DFT results

compound & symmetry & case & method & remark & result \\
\hline
Cd4ZnSe3STe & C2 & - & SevenNet-0 (machine-learned potential) & - & excess enthalpy over a mechanical mixture of Imm2 Cd$_{4}$ZnS$_{4}$Te and Imm2 Cd$_{4}$ZnSe$_{4}$Te 2.479 meV atom⁻¹ \\
K4InBr5 & I4/m & (001) surface, 6.5 Å film & PBEsol+D3 & doubtful: it includes the strain energy of another functional's geometry & surface energy per unit area 0.20 J/m² \\